DFT (PBE) predicts that ScInGa2N4 (space group Pm) has a shortest bond length from Ga to its first coordination sphere of 1.959 Å and a longest Ga bond length in the first coordination shell of 2.019 Å.
DFT (PBEsol) predicts that Y4Sc2InGaN8 (space group Cm) has a shortest bond length from Ga to its first coordination sphere of 2.156 Å and a longest Ga bond length in the first coordination shell of 2.286 Å.
DFT (PBE) gives In2GaAlAs4 (space group Pm) a shortest bond length from Ga to its first coordination sphere of 2.503 Å and a longest Ga bond length in the first coordination shell of 2.557 Å.
DFT (PBE) predicts that In6GaAlN8 (space group Pm) has a shortest bond length from Ga to its first coordination sphere of 1.944 Å and a longest Ga bond length in the first coordination shell of 2.141 Å.
DFT (PBEsol) predicts that CsGa7 (space group R-3m) (-4.5% [1-100] uniaxial strain) (remark: doubtful) has a shortest bond length from Ga to its first coordination sphere of 2.522 Å.
DFT (PBE) gives In3Ga5Sb8 (space group Pm) a shortest bond length from Ga to its first coordination sphere of 2.669 Å and a longest Ga bond length in the first coordination shell of 2.760 Å.
DFT (PBE) gives In3GaAlSb5 (space group Cm) a shortest bond length from Ga to its first coordination sphere of 2.693 Å and a longest Ga bond length in the first coordination shell of 2.741 Å.
DFT-LDA predicts that TiNbGa2 (space group Pmmm) ((001)-plane biaxial strain: -2.25%) (remark: doubtful) has a shortest bond length from Ga to its first coordination sphere of 2.723 Å.
DFT (PBEsol) predicts that ScGaSi2O7 (space group C2) has a shortest bond length from Ga to its first coordination sphere of 1.971 Å and a longest Ga bond length in the first coordination shell of 2.055 Å.
DFT (PBEsol) predicts that InGa4AlN6 (space group Cm) has a shortest bond length from Ga to its first coordination sphere of 1.921 Å and a longest Ga bond length in the first coordination shell of 2.003 Å.
DFT (PBE) predicts that β-GaAlO3 (space group C2/m) has a shortest bond length from Ga to its first coordination sphere of 1.956 Å and a longest Ga bond length in the first coordination shell of 2.096 Å.
DFT (PBEsol) predicts that Ga6AlAs6Sb (space group Cm) has a shortest bond length from Ga to its first coordination sphere of 2.454 Å and a longest Ga bond length in the first coordination shell of 2.619 Å.
DFT (PBEsol) predicts that Ga4Al2N3P3 (space group Cm) has a shortest bond length from Ga to its first coordination sphere of 1.982 Å and a longest Ga bond length in the first coordination shell of 2.370 Å.
DFT (PBE) gives BeGa2O4 (space group P21/m) a shortest bond length from Ga to its first coordination sphere of 1.824 Å and a longest Ga bond length in the first coordination shell of 1.900 Å.
DFT (PBE) predicts that InGa2As3 (space group Cm) has a shortest bond length from Ga to its first coordination sphere of 2.467 Å and a longest Ga bond length in the first coordination shell of 2.563 Å.
DFT (PBEsol) gives GaAlNP (space group Cm) a shortest bond length from Ga to its first coordination sphere of 1.980 Å and a longest Ga bond length in the first coordination shell of 2.258 Å.
DFT (PBEsol) predicts that CdAlGaS4 (space group I-4) ((110)-plane biaxial strain: -2%) (remark: doubtful) has a shortest bond length from Ga to its first coordination sphere of 2.290 Å and a longest Ga bond length in the first coordination shell of 2.303 Å.
DFT (PBE) predicts that Sc2InAlGaN5 (space group Cm) has a shortest bond length from Ga to its first coordination sphere of 2.040 Å and a longest Ga bond length in the first coordination shell of 2.127 Å.
DFT (PBEsol) gives InGa5As3Sb3 (space group Cm) a shortest bond length from Ga to its first coordination sphere of 2.443 Å and a longest Ga bond length in the first coordination shell of 2.679 Å.
DFT (PBEsol) gives InGa6AlN8 (space group Cm) a shortest bond length from Ga to its first coordination sphere of 1.900 Å and a longest Ga bond length in the first coordination shell of 1.995 Å.
DFT (PBEsol) predicts that Mg4CuGaO6 (space group P2/m) has a shortest bond length from Ga to its first coordination sphere of 1.894 Å and a longest Ga bond length in the first coordination shell of 1.894 Å.
DFT (PBEsol) predicts that Ga4As3P (space group Cm) has a shortest bond length from Ga to its first coordination sphere of 2.373 Å and a longest Ga bond length in the first coordination shell of 2.458 Å.
DFT (PBEsol) gives MgGa2S2Se2 (space group C2) a shortest bond length from Ga to its first coordination sphere of 2.291 Å and a longest Ga bond length in the first coordination shell of 2.412 Å.
DFT-LDA gives AlGa3N4 (space group Cm) a shortest bond length from Ga to its first coordination sphere of 1.921 Å and a longest Ga bond length in the first coordination shell of 1.943 Å.